DFT results

Compound & Symmetry & Case & Functional & G0W0 quasiparticle lifetime of holes 2 eV below the Fermi level [fs] & Hole IMFP at 2 eV (G0W0) [nm] & Mean free path for inelastic scattering of 5 eV electrons at the G0W0 level [nm] \\
\hline
Al2 C1 N1 & Pm & start: r²SCAN & G₀W₀@r2SCAN & 3.0 & 0.9 & 6.2 \\
Cs1 Ni2 Te2 & I4/mmm & start: r²SCAN & G₀W₀@r2SCAN & 1.4 & 0.1 & 1.2 \\